{"compound": "Ta₂Si₃Te", "space_group": "Cmcm, orthorhombic", "method": "r2SCAN+rVV10", "calculated band gap [eV]": 0.0}
{"compound": "ordered Rb₀.₇₅Na₀.₂₅Au", "space_group": "I4̄m2, tetragonal", "method": "HSE06", "calculated band gap [eV]": 0.5}
{"compound": "Al₂SiS", "space_group": "I4̄2d, tetragonal", "method": "r2SCAN", "D_calc [g/cm³]": 2.19, "ΔE vs. competing phases [meV atom⁻¹]": 77, "atomisation energy per atom [eV/atom]": 4.14}
{"compound": "Ta3Re3BeSi2", "space_group": "P-62m", "method": "r2SCAN", "magnetic moment [μB/atom]": 0.0}